{"formula": "Hf2AlTiC4", "sg": "Pmmm", "xc": "DFT-PBE", "calculated E_gap [eV]": 0.00}